| formula | space group | method | length of lattice vector a [angstrom] | b lattice parameter [angstrom] | c-axis lattice parameter [angstrom] | mass density [g/cm^3] | mean NN distance [angstrom] | average distance between Zn and its 4 nearest neighbours [angstrom] |
|---|---|---|---|---|---|---|---|---|
| orthorhombic ordered Mg0.25Zn0.75O | Amm2, no. 38 | PBEsol | 3.236 | 6.451 | 9.079 | 4.985 | 1.969 | 1.977 |